Simulation summary

SnGe5S6 (Pm, #6) by GGA-PBEsol → mean distance from the S site to its 6 nearest neighbours 2.737 Å
Pb5CdS6 (C2/m, #12) by GGA-PBEsol → mean distance from the S site to its 6 nearest neighbours 2.915 Å
SnGe2S3 (C2/m, #12) by GGA-PBE → mean distance from the S site to its 6 nearest neighbours 2.800 Å